DFT results

We ran DD-r²SCAN on Sc on Hf's site next to a vacancy of O in monoclinic HfO2 (space group P21/c) (on the O site with 3 Hf neighbours at a mean 2.08 Å, net spin 1 μB at charge 0 and 0 μB at charge -1, in a metastable form at charge -1) (remark: such values missed their lab check) and found that its vertical emission energy for radiative electron capture at charge state 0 is 0.52 eV and its E_opt (vertical), electron photoionization to the conduction band from charge -1 is 2.50 eV.